Calculated properties

compound, case, method, remark, net spin on all the S atoms [electrons], net spin on all the Si atoms [electrons]
c-silicon, "(V_Si–S_Si) defect complex, charge state -1, total spin 1/2, point group approx. Cs", HSE, sensitive to the k-mesh, 0.01, 0.99